Computed values

We ran transition-state theory on HSE06-D3(BJ)//r2SCAN+rVV10 on the reaction [C6H13S]* + Mo(CO)6 → [C6H13S]Mo(CO)5* + CO at a full inhibitor layer of hexanethiol (bound by HexSH + OH* → C6H13S* + H2O; 4.5 per nm²) on amorphous Al2O3 surface bearing 7.2 OH groups per nm² (1.11 nm² supercell, gas pressure 10 Pa) (remark: not checked against measurements; from a constrained structure, not a true saddle; one patch of a glass that a learned potential made; the slab has a lower form; with estimated vibrations) and found that its k_B T² d ln k/dT for the reaction from the adsorbed state at 250 °C is 3.25 eV, its lg(k/s⁻¹) for the reaction starting from the adsorbed state, 250 °C is -19.0, its base-10 logarithm of the reverse rate coefficient in s⁻¹ at 250 °C is -2.1 and its log10 of the reactive sticking probability at 250 °C is -31.8.
When one tantalum atom on an unsupported 1H-phase WSe2 monolayer with one selenium vacancy on the upper side (binding site reached from above, in-plane periodic sheet, 80 atoms per cell excluding the adatom) is calculated with r2SCAN+rVV10, the HOMO energy relative to the vacuum level on the atom's side is -4.07 eV and the LUMO energy relative to the vacuum level on the atom's side is -3.54 eV.
We ran rev-vdW-DF2 on the reaction CH3NC(CH3)O* → CH3NC(CH2)O* + H* on Ru(10-11) (remark: this method missed its lab check) and found that its barrier height from the adsorbed reactant to the transition state is 0.53 eV.
When an O atom (neighbours Ga at 1.84 Å (which has 4 O), Ga at 1.88 Å (4 O), In at 2.08 Å (5 O); 3.06 Å from the defect) at interstitial H (charge -1; as H on metal; nearest metals In at 1.7 Å, In at 2.0 Å, Ga at 3.2 Å, Ga at 3.5 Å and In at 3.5 Å) in indium gallium oxide (amorphous, 1 In per 1 Ga) is calculated with LAK on r2SCAN geometries (remark: such values missed their lab check; a learned potential made the glass; usually not the lowest form at this charge; includes a lasting rearrangement of the glass), the C_Q (e²qQ/h) of ¹⁷O is 5.34 MHz and the asymmetry parameter of the nuclear quadrupole interaction is 0.32.